Relaxed structures from a DFT study of interstitial Ni at the perfect screw dislocation in GaP (F-43m)

They can include metastable forms and reference structures, such as a clean host or a free molecule. Learned potentials proposed many of the starting structures, and made any amorphous part.

The defect in the dipole's cell (Ga288NiP288, charge +1, net moment 1 μB), relaxed in r2SCAN:
577
Lattice="20.4179 -18.8984 1.9269 19.8643 18.8984 -1.9277 0 0 15.4207" pbc="T T T"
Ga 28.947 9.838 -0.94
P 13.31 8.98 -0.713
P 26.706 9.101 -0.729
Ga 13.306 6.62 -0.645
Ga 15.535 9.783 -0.57
Ga 24.451 13.033 -0.574
P 17.796 5.888 -0.483
P 24.484 5.948 -0.543
Ga 20.017 6.699 -0.468
P 20.008 9.058 -0.508
Ga 22.233 9.865 -0.547
P 15.531 12.144 -0.535
P 22.224 12.226 -0.487
Ga 17.752 12.954 -0.451
Ga 17.823 3.531 -0.345
P 17.728 15.313 -0.308
Ga 19.942 16.134 -0.283
Ga 39.155 0.381 0.024
P 19.871 18.488 -0.029
Ga 5.564 0.453 0.097
Ga 28.869 0.55 0.217
Ga 26.95 -2.599 0.349
Ga 13.578 -2.844 0.365
P 5.476 2.799 0.37
Ga 34.591 3.469 0.406
P 32.368 2.632 0.561
Ga 7.701 3.545 0.609
Ga 11.352 -6.054 0.74
P 11.397 -3.737 0.66
P 7.702 5.916 0.713
P 29.222 -6.698 0.809
Ga 30.083 6.688 0.863
P 30.085 9.05 0.94
Ga 9.934 6.659 1.03
P 9.94 9.027 0.952
P 9.091 -6.701 1.071
Ga 31.436 -5.916 1.163
Ga 27.835 3.683 1.241
P 27.827 6.01 1.165
Ga 12.179 9.775 1.169
Ga 25.591 9.885 1.239
P 31.381 -3.515 1.268
P 12.238 2.675 1.293
P 14.439 5.855 1.326
P 25.591 12.251 1.308
Ga 16.663 6.655 1.422
Ga 23.365 6.732 1.392
P 16.657 9.017 1.374
P 23.36 9.092 1.366
Ga 18.88 9.824 1.421
Ga 14.406 12.928 1.378
P 4.555 -3.502 1.519
Ga 33.648 -2.81 1.541
Ga 6.768 -2.667 1.451
P 10.303 -0.556 1.5
P 25.631 2.802 1.519
Ga 14.453 3.492 1.468
P 21.141 5.924 1.468
P 18.869 12.184 1.471
Ga 21.091 12.993 1.465
P 18.949 2.744 1.618
Ga 21.159 3.567 1.602
P 21.058 15.35 1.617
P 33.519 -0.46 1.83
Ga 12.441 0.351 1.843
Ga 25.592 0.432 1.826
P 16.823 -0.434 1.945
P 23.399 -0.347 1.893
Ga 2.198 0.415 1.926
Ga 19.024 0.393 1.893
Ga 35.771 0.356 1.929
P 6.686 -0.329 2.005
P 19.224 -16.162 2.2
Ga 21.439 -15.346 2.216
P 21.325 -3.563 2.191
Ga 16.886 -2.79 2.186
Ga 23.48 -2.665 2.247
P 19.148 -6.721 2.349
P 14.676 -3.606 2.312
Ni 25.802 -3.501 2.253
P 35.728 2.703 2.289
Ga 4.362 3.576 2.31
P 21.414 -12.986 2.35
Ga 16.938 -12.254 2.392
Ga 23.637 -12.189 2.424
P 16.932 -9.89 2.443
Ga 19.157 -9.086 2.397
Ga 14.685 -5.965 2.441
Ga 21.371 -5.927 2.358
P 14.71 -13.06 2.486
P 23.634 -9.825 2.454
P 25.864 -6.661 2.523
P 28.119 -3.517 2.463
Ga 10.198 -2.803 2.497
Ga 25.861 -9.031 2.587
P 8.826 2.879 2.623
Ga 31.227 3.501 2.621
Ga 12.461 -9.109 2.65
P 12.464 -6.754 2.665
Ga 28.119 -5.902 2.691
P 31.225 5.869 2.72
Ga 28.899 0.582 2.839
Ga 8.745 0.558 2.895
Ga 28.952 9.855 2.917
P 11.08 5.864 3.023
P 32.6 -6.763 3.082
Ga 7.966 -5.864 3.058
P 28.972 2.896 3.122
Ga 11.078 3.492 3.12
Ga 26.711 6.744 3.143
P 13.299 9.013 3.146
P 26.713 9.103 3.139
P 7.989 -3.488 3.219
Ga 13.308 6.645 3.213
Ga 30.353 -2.775 3.294
P 24.486 5.954 3.314
P 20.005 9.052 3.347
Ga 15.53 9.795 3.285
Ga 22.23 9.859 3.309
P 15.522 12.158 3.32
Ga 24.449 13.025 3.276
P 34.809 -3.61 3.437
Ga 24.504 3.598 3.432
P 17.789 5.877 3.372
Ga 20.011 6.692 3.386
P 22.223 12.219 3.366
Ga 17.745 12.963 3.405
Ga 3.407 -2.728 3.505
P 15.589 2.701 3.453
P 22.289 2.789 3.547
Ga 17.81 3.517 3.512
P 17.715 15.323 3.549
Ga 37.026 -2.793 3.558
Ga 19.931 16.14 3.576
P 26.847 -0.31 3.744
P 3.265 -0.382 3.835
P 20.15 -0.405 3.839
P 36.962 -0.437 3.797
Ga 15.629 0.356 3.814
Ga 22.331 0.441 3.813
Ga 39.17 0.384 3.847
P 19.845 18.495 3.839
P 13.384 -0.461 3.916
Ga 5.447 0.421 3.918
Ga 32.59 0.357 3.904
P 22.564 -16.129 4.121
P 18.014 -3.583 4.125
Ga 20.221 -2.758 4.101
Ga 18.089 -15.386 4.157
P 24.723 -3.535 4.248
Ga 13.526 -2.811 4.219
P 5.487 2.791 4.228
P 18.065 -13.024 4.299
Ga 20.289 -12.217 4.286
P 20.28 -9.854 4.327
P 22.498 -6.692 4.311
Ga 18.032 -5.943 4.271
P 30.44 -0.537 4.257
Ga 34.599 3.494 4.279
P 24.76 -12.963 4.358
Ga 15.817 -9.111 4.388
Ga 22.506 -9.058 4.367
P 15.814 -6.751 4.354
Ga 24.725 -5.909 4.427
Ga 26.991 -2.614 4.36
P 32.38 2.68 4.45
Ga 13.595 -12.268 4.458
Ga 26.986 -12.183 4.531
P 13.594 -9.911 4.528
P 26.987 -9.824 4.539
P 11.281 -3.511 4.495
Ga 7.691 3.663 4.506
Ga 11.302 -5.905 4.589
P 7.686 5.994 4.584
P 29.237 -6.718 4.68
Ga 30.078 6.674 4.712
Ga 29.225 -9.081 4.758
P 9.944 9.038 4.813
P 30.082 9.038 4.788
P 9.083 -6.676 4.932
Ga 9.939 6.673 4.886
Ga 31.496 -6.064 5.009
P 27.845 5.932 5.031
P 31.543 -3.742 5.105
Ga 27.846 3.564 5.136
Ga 12.18 9.783 5.058
Ga 25.58 9.89 5.092
P 12.226 2.627 5.178
P 14.433 5.837 5.178
Ga 23.359 6.727 5.249
P 16.655 9.013 5.224
P 23.355 9.087 5.222
P 25.576 12.247 5.167
Ga 14.408 12.925 5.25
Ga 6.787 -2.703 5.279
Ga 14.445 3.468 5.331
P 21.137 5.923 5.322
Ga 16.658 6.649 5.276
Ga 18.88 9.823 5.274
P 18.873 12.185 5.321
Ga 21.097 12.997 5.316
P 4.562 -3.516 5.367
Ga 33.728 -2.843 5.389
P 25.62 2.817 5.371
Ga 8.716 0.515 5.512
P 18.948 2.741 5.469
Ga 21.159 3.566 5.455
P 21.068 15.357 5.465
P 33.782 -0.487 5.704
P 16.82 -0.443 5.74
P 23.496 -0.346 5.749
Ga 19.012 0.387 5.716
Ga 25.715 0.476 5.651
P 6.579 -0.378 5.792
Ga 2.191 0.416 5.812
Ga 35.936 0.363 5.789
Ga 12.352 0.315 5.911
P 19.225 -16.162 6.05
P 21.367 -3.542 6.05
Ga 16.879 -2.795 6.026
Ga 21.44 -15.35 6.066
P 14.67 -3.615 6.134
Ga 23.567 -2.674 6.126
P 35.759 2.703 6.139
P 21.417 -12.989 6.203
P 19.155 -6.713 6.209
Ga 21.377 -5.908 6.216
Ga 4.359 3.577 6.15
Ga 16.943 -12.243 6.251
Ga 23.64 -12.188 6.28
P 16.937 -9.88 6.304
P 23.633 -9.826 6.309
Ga 19.161 -9.077 6.255
Ga 14.682 -5.974 6.281
P 14.718 -13.043 6.353
Ga 25.864 -9.049 6.442
P 25.862 -6.686 6.38
P 28.107 -3.529 6.365
P 8.822 2.754 6.413
Ga 12.456 -9.115 6.471
P 12.455 -6.755 6.46
Ga 28.09 -5.901 6.534
Ga 31.185 3.505 6.505
Ga 10.197 -2.898 6.565
P 30.433 -0.567 6.558
P 31.208 5.872 6.581
Ga 28.947 9.837 6.77
Ga 7.945 -5.876 6.926
Ga 30.356 -2.89 6.909
P 10.291 -0.574 6.907
Ga 11.04 3.492 6.95
P 11.067 5.859 6.874
P 32.597 -6.755 6.999
P 28.965 2.767 7.042
Ga 26.704 6.749 6.97
P 13.311 8.98 6.999
P 26.706 9.1 6.981
P 7.949 -3.515 7.106
Ga 13.306 6.62 7.066
Ga 15.535 9.783 7.141
Ga 24.45 13.033 7.137
P 17.796 5.888 7.227
P 24.484 5.947 7.166
Ga 20.016 6.699 7.242
P 20.007 9.059 7.203
Ga 22.232 9.866 7.164
P 15.532 12.144 7.177
P 22.223 12.227 7.224
P 34.811 -3.614 7.328
P 15.614 2.707 7.313
Ga 24.498 3.59 7.304
Ga 17.753 12.955 7.26
Ga 37.023 -2.795 7.431
Ga 3.421 -2.719 7.353
P 22.282 2.78 7.398
Ga 17.823 3.53 7.365
P 17.731 15.314 7.404
Ga 19.944 16.134 7.428
Ga 32.502 0.323 7.547
Ga 22.327 0.427 7.64
P 3.347 -0.37 7.694
P 20.125 -0.403 7.681
P 26.724 -0.37 7.658
P 36.961 -0.442 7.714
Ga 15.79 0.365 7.664
Ga 39.158 0.384 7.734
P 19.872 18.488 7.682
P 13.641 -0.489 7.752
Ga 5.565 0.453 7.807
Ga 20.214 -2.757 7.944
Ga 28.86 0.532 7.944
P 22.559 -16.126 7.98
Ga 18.105 -15.373 8.013
P 18.002 -3.577 7.974
Ga 20.296 -12.211 8.139
Ga 18.022 -5.939 8.124
P 24.712 -3.519 8.084
Ga 13.578 -2.845 8.075
P 5.476 2.799 8.081
Ga 34.592 3.471 8.117
P 18.075 -13.016 8.153
P 24.762 -12.96 8.217
P 20.286 -9.85 8.181
Ga 15.806 -9.105 8.244
Ga 22.51 -9.048 8.221
P 15.8 -6.742 8.21
P 22.503 -6.684 8.164
Ga 26.93 -2.692 8.177
Ga 13.581 -12.253 8.317
Ga 24.726 -5.884 8.256
P 32.369 2.633 8.274
Ga 7.702 3.545 8.32
Ga 26.983 -12.161 8.417
P 13.574 -9.886 8.384
P 26.989 -9.804 8.409
P 11.397 -3.737 8.37
P 7.703 5.916 8.424
P 29.226 -6.684 8.53
Ga 11.351 -6.055 8.45
Ga 29.23 -9.058 8.616
Ga 30.081 6.687 8.573
Ga 9.934 6.662 8.741
P 9.94 9.031 8.664
P 30.085 9.049 8.65
P 9.091 -6.702 8.781
Ga 31.445 -5.91 8.872
Ga 27.834 3.678 8.95
P 27.827 6.006 8.875
Ga 12.179 9.777 8.88
Ga 25.591 9.885 8.948
P 31.427 -3.513 8.972
P 12.239 2.674 9.003
P 14.439 5.855 9.037
P 25.591 12.251 9.019
Ga 16.663 6.655 9.133
Ga 23.364 6.733 9.1
P 16.656 9.017 9.085
P 23.36 9.092 9.075
Ga 18.88 9.824 9.132
Ga 14.405 12.929 9.09
P 4.553 -3.502 9.231
Ga 33.673 -2.808 9.243
Ga 6.767 -2.667 9.162
P 10.303 -0.556 9.21
P 25.629 2.803 9.224
Ga 14.453 3.492 9.178
P 21.142 5.922 9.176
P 18.868 12.184 9.183
Ga 21.09 12.993 9.176
P 18.949 2.741 9.327
Ga 21.16 3.563 9.31
P 21.056 15.35 9.33
P 33.527 -0.458 9.542
Ga 25.585 0.436 9.527
P 23.408 -0.379 9.612
Ga 12.441 0.35 9.553
Ga 2.199 0.416 9.636
Ga 19.025 0.389 9.601
Ga 35.775 0.359 9.64
P 16.824 -0.436 9.654
P 6.686 -0.329 9.715
P 19.226 -16.159 9.91
Ga 21.441 -15.342 9.926
P 21.337 -3.551 9.905
Ga 16.889 -2.792 9.893
Ga 23.544 -2.725 9.944
P 14.678 -3.607 10.02
P 35.731 2.705 9.999
Ga 4.362 3.578 10.02
P 21.416 -12.982 10.06
Ga 16.938 -12.253 10.102
Ga 23.639 -12.181 10.134
Ga 19.157 -9.083 10.107
P 19.147 -6.72 10.058
Ga 21.366 -5.911 10.063
P 14.711 -13.059 10.196
P 16.932 -9.889 10.154
P 23.637 -9.816 10.163
P 25.866 -6.644 10.226
Ga 14.685 -5.966 10.151
P 28.133 -3.486 10.224
Ga 10.198 -2.804 10.207
Ga 25.861 -9.011 10.296
P 8.826 2.878 10.333
Ga 31.222 3.499 10.333
Ga 12.46 -9.109 10.36
P 12.463 -6.754 10.375
Ga 28.104 -5.865 10.397
P 31.223 5.867 10.431
Ga 8.744 0.557 10.606
Ga 28.888 0.57 10.558
Ga 28.952 9.855 10.627
P 11.081 5.864 10.732
P 32.6 -6.762 10.794
Ga 7.965 -5.864 10.768
P 28.968 2.888 10.831
Ga 11.079 3.491 10.83
P 26.713 9.103 10.849
P 7.989 -3.488 10.929
Ga 13.307 6.646 10.924
Ga 26.711 6.744 10.851
P 13.298 9.014 10.858
Ga 30.341 -2.798 10.963
P 24.485 5.957 11.021
Ga 15.529 9.796 10.996
Ga 22.231 9.858 11.019
P 15.519 12.158 11.033
Ga 24.449 13.025 10.986
P 34.813 -3.609 11.149
Ga 24.501 3.602 11.135
P 17.79 5.876 11.082
Ga 20.011 6.691 11.095
P 20.006 9.051 11.056
P 22.223 12.218 11.077
Ga 17.743 12.963 11.117
Ga 3.406 -2.728 11.216
P 15.589 2.7 11.163
Ga 17.81 3.516 11.221
Ga 37.027 -2.793 11.27
P 22.288 2.786 11.254
P 17.708 15.323 11.265
Ga 19.926 16.14 11.29
P 26.826 -0.319 11.437
P 3.265 -0.382 11.546
P 20.147 -0.405 11.55
P 36.963 -0.437 11.508
Ga 15.629 0.355 11.523
Ga 22.331 0.435 11.511
P 13.384 -0.462 11.625
Ga 5.446 0.421 11.628
Ga 32.585 0.357 11.613
Ga 39.17 0.384 11.557
P 19.844 18.494 11.551
P 22.565 -16.128 11.831
P 18.009 -3.584 11.835
Ga 20.215 -2.759 11.8
Ga 18.091 -15.383 11.867
P 24.697 -3.504 11.933
Ga 13.527 -2.811 11.928
P 5.487 2.791 11.937
P 18.067 -13.021 12.009
Ga 20.29 -12.213 11.995
P 20.282 -9.85 12.036
P 22.5 -6.681 12.015
Ga 18.03 -5.944 11.979
Ga 26.904 -2.655 11.978
P 30.444 -0.55 11.952
Ga 34.599 3.495 11.988
P 24.76 -12.962 12.067
Ga 15.815 -9.112 12.097
Ga 22.507 -9.047 12.074
P 15.812 -6.752 12.064
Ga 24.721 -5.873 12.107
Ga 13.593 -12.269 12.168
Ga 26.985 -12.18 12.239
P 13.593 -9.912 12.238
P 26.986 -9.82 12.243
P 11.281 -3.511 12.205
P 32.381 2.681 12.16
Ga 7.69 3.663 12.215
Ga 11.302 -5.905 12.299
P 7.685 5.994 12.291
P 29.227 -6.704 12.385
Ga 30.078 6.675 12.421
Ga 29.221 -9.069 12.465
P 9.942 9.037 12.517
P 30.083 9.04 12.499
P 9.083 -6.675 12.642
Ga 9.938 6.673 12.593
Ga 31.489 -6.058 12.718
P 27.845 5.935 12.741
P 31.533 -3.738 12.8
Ga 27.846 3.568 12.84
Ga 12.177 9.784 12.768
Ga 25.58 9.89 12.802
P 12.226 2.627 12.888
P 14.433 5.837 12.888
P 16.655 9.012 12.935
P 23.356 9.086 12.932
P 25.576 12.247 12.877
Ga 6.787 -2.703 12.989
Ga 14.446 3.467 13.041
P 21.137 5.924 13.031
Ga 16.659 6.648 12.986
Ga 23.36 6.727 12.959
Ga 18.881 9.822 12.984
P 18.873 12.184 13.031
Ga 14.401 12.925 12.961
Ga 21.097 12.996 13.027
P 4.562 -3.516 13.078
Ga 33.716 -2.843 13.094
P 25.616 2.83 13.075
Ga 8.716 0.515 13.223
P 18.947 2.743 13.179
Ga 21.158 3.569 13.159
P 21.068 15.356 13.176
Ga 25.699 0.494 13.323
P 33.78 -0.487 13.413
Ga 19.009 0.389 13.423
P 6.578 -0.378 13.503
P 16.818 -0.442 13.45
P 23.485 -0.337 13.46
Ga 2.19 0.415 13.523
Ga 35.933 0.362 13.498
Ga 12.352 0.314 13.622
Ga 16.876 -2.795 13.734
P 19.225 -16.162 13.76
Ga 21.441 -15.35 13.776
P 14.668 -3.615 13.845
P 21.34 -3.544 13.769
Ga 23.528 -2.675 13.763
P 35.758 2.702 13.848
P 21.417 -12.989 13.913
P 19.152 -6.714 13.918
Ga 21.373 -5.91 13.919
Ga 4.358 3.575 13.86
Ga 16.944 -12.243 13.961
Ga 23.64 -12.188 13.988
P 16.936 -9.881 14.014
P 23.632 -9.827 14.016
Ga 19.16 -9.078 13.964
Ga 14.682 -5.974 13.992
P 28.092 -3.525 14.019
P 14.718 -13.042 14.063
Ga 25.862 -9.047 14.143
P 25.857 -6.681 14.066
P 8.822 2.754 14.123
Ga 12.456 -9.114 14.181
P 12.455 -6.755 14.171
Ga 28.081 -5.892 14.244
Ga 31.191 3.512 14.212
Ga 10.198 -2.898 14.275
P 30.429 -0.57 14.254
P 31.21 5.877 14.291
Ga 7.946 -5.876 14.637
Ga 30.335 -2.891 14.602
P 10.292 -0.574 14.617
P 11.067 5.859 14.583
P 32.59 -6.753 14.709
Ga 11.04 3.492 14.659
Ga 26.704 6.751 14.68
P 7.95 -3.514 14.816
P 28.969 2.783 14.75
P 34.79 -3.614 15.042
P 15.615 2.707 15.024
Ga 24.499 3.591 15.015
Ga 37.008 -2.797 15.146
Ga 3.421 -2.72 15.064
P 22.279 2.792 15.107
P 26.714 -0.307 15.341
Ga 32.496 0.321 15.253
Ga 22.314 0.444 15.337
P 3.346 -0.371 15.404
P 20.119 -0.398 15.392
P 36.956 -0.443 15.424
Ga 15.789 0.365 15.375
P 13.641 -0.489 15.463
P 22.558 -16.127 15.69
Ga 18.104 -15.375 15.723
P 17.992 -3.577 15.688
Ga 20.198 -2.751 15.651
Ga 20.294 -12.217 15.849
Ga 18.023 -5.939 15.834
P 24.677 -3.572 15.758
P 18.073 -13.019 15.864
P 24.761 -12.962 15.925
P 20.281 -9.856 15.89
Ga 22.505 -9.065 15.93
P 15.801 -6.742 15.921
P 22.488 -6.703 15.872
Ga 13.582 -12.251 16.027
Ga 15.807 -9.105 15.954
Ga 24.715 -5.936 15.955
Ga 26.981 -12.164 16.124
P 13.575 -9.884 16.094
P 26.986 -9.807 16.113
Ga 29.228 -9.069 16.322
